Calculated properties

Task: estimate the r2SCAN+rVV10 result for AlCa3LiAs2Se2(10-1) (P2/m, No. 10).
Answer: specific surface energy 0.74 J m⁻²